r2SCAN gives Ge6 Mg1 V6 (space group #191) a CIE 1976 lightness of 74, a CIELAB a* of -1, a CIE 1976 b* coordinate of 3 and a chroma C* of 3.
r2SCAN+rVV10 gives In1 Rb2 Sb2 (space group #12) a CIE 1976 lightness of 65, a CIELAB a* of 1, a CIE 1976 b* coordinate of -5 and a chroma C* of 5.
r2SCAN predicts that B1 La2 Mg1 Pt6 (space group #166) has a CIE 1976 lightness of 77, a CIELAB a* of -2, a CIE 1976 b* coordinate of 2 and a chroma C* of 3.
r2SCAN predicts that Ca1 Ga1 Zn1 (space group #12) has a CIE 1976 lightness of 82, a CIELAB a* of -3, a CIE 1976 b* coordinate of 3 and a chroma C* of 4.